When a-Te-Se-Ge (29 at.% Se and 23 at.% Ge, balance Te) is calculated with r2SCAN+rVV10 (remark: a learned potential made the glass; this method failed its lab check; its conductivities tend to be low), the Allen-Feldman thermal conductivity (600 K) is 0.124 W/(m K).
We ran r2SCAN+rVV10 on amorphous aluminum zirconium oxide (Al₀.₇₇Zr₀.₂₃O₁.₆₁₅) (remark: a learned potential made the glass; this method failed its lab check; its conductivities tend to be low) and found that its Allen-Feldman thermal conductivity (100 K) is 0.498 W/(m K), its Allen-Feldman thermal conductivity (150 K) is 0.774 W/(m K), its Allen-Feldman thermal conductivity (200 K) is 0.988 W/(m K), its Allen-Feldman thermal conductivity (250 K) is 1.15 W/(m K), its Allen-Feldman thermal conductivity (400 K) is 1.42 W/(m K) and its Allen-Feldman thermal conductivity (500 K) is 1.50 W/(m K).